Computed values

When Sb migration along the Σ5 (310)[001] symmetric tilt grain boundary in fcc Rh is calculated with r2SCAN (remark: this method missed its lab check), the segregation energy relative to the most stable site in bulk Rh (negative = favourable) is -0.66 eV.